{"compound": "LuYIn2O6", "space_group": "#44", "method": "r2SCAN", "energy of formation [eV per atom]": -2.72}
{"compound": "Ta6FeNi", "space_group": "Pm-3", "method": "SevenNet-l3i5 (machine-learned potential)", "longitudinal speed of sound in a polycrystal [km/s]": 4.509, "transverse speed of sound in a polycrystal [km/s]": 2.114, "elastic Debye temperature [K]": 276.7}
{"compound": "SrAl2Si2", "space_group": "#164", "method": "PW91", "density of states within about 0.2 eV of the Fermi level [states/eV per atom]": 0.130}
{"compound": "InGa3O6", "space_group": "#155", "method": "GFN1-xTB (tight binding)", "energy relative to the R3 order [meV/atom]": 20.65}
{"compound": "HgSe", "space_group": "P3221", "method": "PBE", "density [g/cm³]": 7.735, "mean distance to the nearest neighbour [Å]": 2.518, "lattice constant a [Å]": 4.567, "lattice constant c [Å]": 9.968, "mean distance from the Se site to its 2 nearest neighbours [Å]": 2.518, "experimental value": "HgSe (tiemannite, F-43m): density = 8.266 g/cm³"}
{"compound": "SnSiO4", "space_group": "#7", "system": "(001) biaxial strain, ε = +3%", "method": "r2SCAN", "mean electron mass [electron masses]": 0.59}
{"compound": "MgGeN2", "space_group": "#160", "method": "LDA", "remark": "without LO-TO splitting", "top optical phonon [cm⁻¹]": 841}
{"compound": "HfZrSn2Se8", "system": "nanosheet, fixed HfZrSn2S8 cell", "method": "PBEsol", "hole mass (harmonic mean over directions) [m_e]": 0.225}